| Compound | Case | Method | Remark | d(P–O) between the attacked and leaving atoms [Å] | P(attacked)–H(attacking, from the molecule) distance [Å] | d(H_attacking–H_transferred) [Å] | Distance of the transferred hydrogen atom from the leaving oxygen atom [Å] |
|---|---|---|---|---|---|---|---|
| borophosphosilicate glass with three B and two P to 14 Si (modelled as Si28B6P4O75) | reaction P-O + H2 → P-H + H-O of one molecule with one P-O bond, at one 1.57 Å bond picked as typical, with the attacked P bonded to 4 O, and the leaving O to 1 P and 1 Si at an angle of 128° to the bond, in the product | r2SCAN+rVV10 | the glass is a bond-switching model | 2.95 | 1.40 | 4.57 | 0.97 |